Simulation summary

We ran DD-PBE0 on HSE06 geometries on a beryllium–vacancy defect pair (Be<sub>Ga</sub>–V<sub>As</sub>) in gallium arsenide (charge -1, spin 1/2, about Cs symmetry, nucleus: As with 4 Ga at 2.44 to 2.52 Å, 5.95 Å from the atom with the most spin, mean of 2 alike) (remark: this charge is never the stable one) and found that its quadrupole coupling eQVzz/h of ⁷⁵As is 26.2 MHz and its net spin on the atom (in its Voronoi cell) is 0.025 electrons.